{"compound": "MgNi8", "space_group": "I4/mmm", "system": "spin-unpolarized", "method": "DFT (r2SCAN)", "remark": "doubtful: it includes the strain energy of another functional's geometry", "E − E(FM start) [meV per Ni atom]": 66.97}
{"compound": "Pt2PdNi4", "space_group": "C2/m", "system": "spin-unpolarized", "method": "BEEF-vdW", "remark": "doubtful: it includes the strain energy of another functional's geometry", "E − E(FM start) [meV per Ni atom]": 70.33}